Calculations on AlN (aluminum nitride) (at 1.5 GPa) with PBEsol yield an average electron effective mass of 0.30 m_e.